crystal, system, functional, remark, segregation energy from the same sort of site in bulk NiAl (negative if bound) (most stable site) [eV]
interstitial O at the Σ9 (221)[1-10] symmetric tilt grain boundary in CsCl-type NiAl, 1.35 solute atoms per nm², r2SCAN, not checked against measurements; a lower structure may exist, -2.00